Simulation summary

## Y$_{5}$InSe$_{4}$ (I4/m), neutral In-on-Y antisite (next to 2 In and 4 Se), 30-atom cell
HSE06 results
average DOS within approximately ±0.4 eV of the Fermi level: 0.303 states/eV per atom

## SnIr2O6 (C2/m)
rev-vdW-DF2 results
E$_{form}$: -0.98 eV atom⁻¹